With HSE06 hybrid DFT, we obtain for IrPt4 (I4/m) (-2% uniaxial strain along [110]) (remark: without LO-TO splitting) a highest zone-center phonon frequency of 186 cm⁻¹. Calculations on tetragonal AuPd₄ (I4/mmm) with EAM (force field) (remark: doubtful: the cell is unstable against strain in DFT) yield an elastic constant C11 of 171.2 GPa, an elastic constant C12 of 193.1 GPa, an elastic constant C13 of 163.2 GPa, an elastic constant C33 of 184.9 GPa and an elastic constant C44 of 62.54 GPa. Calculations on orthorhombic SrCd₂O₃ (Cmmm) with r2SCAN meta-GGA (remark: doubtful: the gap is so narrow that the bands may be crossed or inverted) yield a theoretical smallest direct gap of 1.299 eV. With DFT (PBEsol), we obtain for Zn2Hf2SO5 (P1) a transverse speed of sound in a polycrystal of 2.804 km/s and an elastic Debye temperature of 400.7 K. Calculations on rhombohedral YHfN₂ (R-3m) with DFT (PBEsol) yield a lowest optical phonon at the zone centre (negative if imaginary) of 141.5 cm⁻¹. With DD-r2SCANH+SOC, we obtain for monoclinic ordered Cs₀.₅Rb₀.₅AlS₂ (C2) a theoretical band gap of 5.8 eV. With HSEsol, we obtain for trigonal Ga₂AlN₂P (P3m1) (+2% (11-20) biaxial strain, out-of-plane dimension fixed) a theoretical band gap of 0.0 eV. With PET-OMat-S (machine-learned potential), we obtain for orthorhombic BaPtAu₄ (Cmmm) a shear modulus (Hill average) of 31.40 GPa, a Young's modulus (Hill average) of 84.48 GPa, a highest zone-centre vibration of the computed cell of 160.6 cm⁻¹, an energy of mixing from BaPt5 and BaAu5 in the P6/mmm structure of -28.96 meV/atom, a Poisson's ratio (Hill average) of 0.345 and a longitudinal speed of sound in a polycrystal of 3.077 km/s. With AM05, we obtain for cubic YCo₄Ga (F-43m) (ε_[001] = -1%, uniaxial) a theoretical band gap of 0.0 eV. Calculations on trigonal ordered YIn₁.₅Ga₁.₅N₄ (P3m1) with DSH yield a theoretical smallest direct gap of 1.809 eV. With rVV10, we obtain for rhombohedral Mo₂TiTe₆ (R-3) a lowest optical phonon at the zone centre (negative if imaginary) of -49.96 cm⁻¹. With r2SCAN meta-GGA, we obtain for rhombohedral ordered Ga₀.₇₅Al₀.₂₅P (R3m) a lattice constant a of 3.860 Å, a lattice constant c of 37.81 Å, a density of 3.675 g/cm³ and a mean distance to the nearest neighbour of 2.362 Å.